First-principles data

* lanthanum iridium arsenide (LaIrAs) (#109), +2% (100) biaxial strain: PET-MAD-S 1.6 (machine-learned potential) (remark: without LO-TO splitting) highest zone-center phonon 222 cm⁻¹
* intermetallic AlHf₂Ti (#123), using the HgHf₂Ti cell parameters: MACE-MPA-0 (machine-learned potential) (remark: without LO-TO splitting) highest zone-center phonon 211 cm⁻¹
* potassium tin hafnium selenide (K₂SnHfSe₄) (#10): SOGGA (remark: without LO-TO splitting) highest zone-center phonon 183 cm⁻¹
* intermetallic HfNb₂Mo (#123), applied [001]–[100] shear of +4.5%: r²SCAN (remark: without LO-TO splitting) highest zone-center phonon 225 cm⁻¹